Calculations on ordered NaLiMg<sub>0.5</sub>Zn<sub>0.5</sub>Te<sub>2</sub> (Cm, #8) (+2.4% uniaxial strain along [010]) with HSE06 yield a largest Na–ligand distance in the first coordination shell of 3.669 Å and a mean strain normal to the load axis of -0.651 %. With HSE06, we obtain for Na<sub>2</sub>SiSe<sub>3</sub> (Cmc2<sub>1</sub>, #36) (+0.5% biaxial strain in the (001) plane) a largest Na–ligand distance in the first coordination shell of 3.161 Å and an ε<sub>zz</sub> (z normal to the (001) plane) of -0.255 %. Calculations on ordered NaSi<sub>0.75</sub>Ge<sub>0.25</sub> (Pmm2, #25) (+0.5% biaxial strain in the (010) plane) with r²SCAN yield a largest Na–ligand distance in the first coordination shell of 3.841 Å and an ε<sub>zz</sub> (z normal to the (010) plane) of -0.171 %. Calculations on Na<sub>2</sub>H<sub>16</sub>SO<sub>12</sub> (P-1, #2) with HSE06+D3 yield a largest Na–ligand distance in the first coordination shell of 2.597 Å.